tetragonal InSc$_{2}$YN$_{4}$ in I$\bar{4}$m2, -1.6% isotropic strain within the (001) plane by optB88-vdW -> calculated energy gap 0.75 eV
orthorhombic PtRb$_{2}$Se$_{2}$ in Immm by DD-RSH-CAM -> calculated energy gap 2.68 eV
monoclinic AgKO$_{2}$ in C2/c by HSE06 -> calculated energy gap 2.87 eV
hexagonal WSi$_{2}$ in P6$_{2}$22, uniaxially strained by +1% along [1$\bar{1}$00], zero transverse strain by optB88-vdW -> calculated energy gap 0.00 eV; vs lab value: WSi2 (hexagonal, P6222): band gap = 0.4 eV (film, from temperature dependence of resistivity, resistivity versus temperature)